Simulation summary

Calculations on the NiPt6Mn2 (001) surface in Fmmm (slab thickness = 17.4 Å) with HSE (remark: not the ground state) yield a magnetization M of 1.22 Bohr magnetons per atom. Calculations on GaAl5FeY2 in I4mm with GGA-PBEsol (remark: doubtful) yield a magnetization M of 0.08 Bohr magnetons per atom. With GGA-PBEsol, we obtain for a (110) surface slab of Au4MnY (about 8 Å thick, with copper in place of the outermost gold) a magnetization M of 0.70 Bohr magnetons per atom. With HSE, we obtain for Ni4Cu4Ru in I4/mmm a magnetization M of 0.59 Bohr magnetons per atom. With HSE, we obtain for the (100) surface of Ni5Ge in C2/m (3.7 Å film) (remark: doubtful: the run may have ended in a false, metastable or unconverged electronic or spin state) a magnetization M of 0.66 Bohr magnetons per atom. Calculations on B1 AmP with LDA yield a magnetization M of 2.99 Bohr magnetons per atom. Calculations on a (100) surface slab of FeCuCa2O3S (about 8 Å thick, with manganese in place of the outermost iron) with HSE12s yield a magnetization M of 0.56 Bohr magnetons per atom. Calculations on a nanosheet of VTeI in P21/m (layer count 2) with LDA yield a magnetization M of 0.67 Bohr magnetons per atom. Calculations on AlMnCrTi in F-43m with LDA yield a magnetization M of 0.89 Bohr magnetons per atom. Calculations on Al2Ga2Mn3 in C2/m with GGA-PBEsol yield a magnetization M of 0.96 Bohr magnetons per atom. Calculations on GdO2 in C2/m with GGA-PBEsol yield a magnetization M of 2.33 Bohr magnetons per atom. Calculations on the (11-20) surface of Mn4GaC2As in P-6m2 (7.3 Å film) with LDA yield a magnetization M of 0.89 Bohr magnetons per atom. With r2SCAN+rVV10, we obtain for the Cr2ReO6 (100) surface in P42/mnm (slab thickness = 9.0 Å) a magnetization M of 0.78 Bohr magnetons per atom. With HSE, we obtain for Cr2NbS6 in C2/m a magnetization M of 0.57 Bohr magnetons per atom. With GGA-PBEsol, we obtain for V4SbSe8 in F-43m a magnetization M of 0.28 Bohr magnetons per atom. Calculations on hcp Ni in P63/mmc with GGA-PBEsol (remark: doubtful) yield a magnetization M of 0.65 Bohr magnetons per atom. Measurements on Ni (Fm-3m) find a saturation moment per atom of 0.6 μB (bulk). With HSE, we obtain for the B19 AuTi martensite (100) surface (slab thickness = 4.6 Å) a magnetization M of 0.98 Bohr magnetons per atom. With GGA-PBEsol, we obtain for the (010) surface of MnPdTe4 in C2/m (6.0 Å film) a magnetization M of 0.63 Bohr magnetons per atom. With HISS, we obtain for the Al2Fe3 (100) surface in Fdd2 (slab thickness = 8.6 Å) (remark: doubtful: the cells may differ in a second way, such as a distortion that only some of them made, so their differences needn't come from the stated change) a magnetization M of 1.62 Bohr magnetons per atom. Calculations on the Ru2TbP2 (100) surface in I4/mmm (slab thickness = 4.0 Å) with GGA-PBEsol yield a magnetization M of 1.22 Bohr magnetons per atom. With GGA-PBEsol, we obtain for Fe3CrSb4 in P-3m1 a magnetization M of 0.65 Bohr magnetons per atom. With r²SCAN, we obtain for the Ni7Pt2Co2 (100) surface in C2/m (slab thickness = 11.4 Å) a magnetization M of 0.92 Bohr magnetons per atom. Calculations on PtFe4 in I4/m with GGA-PBEsol yield a magnetization M of 2.20 Bohr magnetons per atom. With r²SCAN, we obtain for the PdFeLa2O6 (11-20) surface in R-3 (slab thickness = 8.5 Å) (remark: not the ground state) a magnetization M of 0.40 Bohr magnetons per atom. With GGA-PBEsol, we obtain for PtIr3Eu2 in R-3m a magnetization M of 2.15 Bohr magnetons per atom. Calculations on the MnBiSe3 (010) surface in P21/m (slab thickness = 7.3 Å) with r²SCAN yield a magnetization M of 0.78 Bohr magnetons per atom. With r²SCAN, we obtain for a (0001) surface slab of Ir2Sc4Si (film thickness ~15 Å, plane indexed on the ordered lattice, Ti replacing the outermost Sc atoms) a magnetization M of 0.14 Bohr magnetons per atom. With HSE, we obtain for the (010) surface of V3Se4 in C2/m (8.3 Å film) (remark: not the ground state) a magnetization M of 0.84 Bohr magnetons per atom. Calculations on Ga3Pt2FeU3 in P-6 with r²SCAN (remark: doubtful) yield a magnetization M of 0.60 Bohr magnetons per atom. Calculations on the (11-20) surface of TlNiGaF6 in P312 (7.8 Å film) with r2SCAN+rVV10 yield a magnetization M of 0.22 Bohr magnetons per atom. With rVV10, we obtain for Ti2ZrMoTe8 in P2/m (remark: not the ground state) a magnetization M of 0.13 Bohr magnetons per atom. With GGA-PBEsol, we obtain for the Ni6Fe (100) surface in I4/mmm (slab thickness = 4.9 Å) a magnetization M of 1.00 Bohr magnetons per atom.